Computed values

When a Cr atom (bonded to 6 C) of intact adsorbed Cr(CO)6 on clean Mo(110) (coverage 0.89 per nm²) is calculated with r²SCAN on r²SCAN+rVV10 geometries, the Bader charge of Cr (ground state) is 1.16 e, the Bader charge of Cr (with the core hole, counting its charge) is 0.90 e and the adsorbate's gain of Bader electrons with the core hole (which overstates the charge transfer) is 0.94. When interstitial chromium in tantalum disilicide [P6_222, #180] is calculated with DFT (r2SCAN), the Bader charge of Cr is -0.59 e, the magnetic moment of Cr is 0 μB, the relaxation volume is 16.8 Å³, the shortest Cr-Si distance is 2.14 Å and the shortest Cr-Ta distance is 2.59 Å. When Cr substituting for Pt at the (111) coherent twin boundary in platinum [Fm-3m, #225] is calculated with DFT (r2SCAN), the Bader charge of Cr (on the site nearest the fault plane) is 1.20 e, the distance from Cr to its nearest atom (on the site nearest the fault plane) is 2.748 Å, the Bader charge of Cr (far from the fault) is 1.22 e, the distance from Cr to its nearest atom (far from the fault) is 2.741 Å and the relaxation volume (far from the fault) is -1.8 Å³.